DFT results

HSE06-D3(BJ) on r²SCAN+rVV10 geometries predicts that a parallel bilayer of GaSe-type AlS on H-MoTe2 in AbA BccB stacking (stacking sequence read from the bottom up, capital letters denote anions, lattice-matched by strain) (remark: not checked against measurements) has a ΔV (top vacuum − bottom vacuum) of 61.5 mV.